Computed values

HfMnGe (hafnium manganese germanide) (space group P-62m, No. 189), under uniaxial strain of +1.5% in the [0001] direction by PET-OMat-S (machine-learned potential) → volume 16.0 Å^3/atom
Mg3MnTe4 (magnesium manganese telluride) (space group P-4m2, No. 115) by PBE → volume 33.6 Å^3/atom
Al2NP (space group P3m1, No. 156) by PET-OMat-S (machine-learned potential) → volume 15.2 Å^3/atom
ordered Ga0.5Al0.5P (space group P3m1, No. 156) by PET-OMAD-S (machine-learned potential) → volume 20.3 Å^3/atom
Ge5Si9 (space group Imm2, No. 44) by GFN1-xTB (tight binding) → volume 22.7 Å^3/atom
Si6GeC5 (space group P31m, No. 157), (0001)-plane biaxial strain: -1% by PET-OMat-S (machine-learned potential) → volume 11.7 Å^3/atom
Na2La2Hf3O10 (sodium lanthanum hafnium oxide) (space group I4/mmm, No. 139), at 2 GPa by PET-OMAD-S (machine-learned potential) → volume 14.1 Å^3/atom
GaLuO3 (gallium lutetium oxide) (space group R3, No. 146) by PBEsol (remark: doubtful) → volume 11.9 Å^3/atom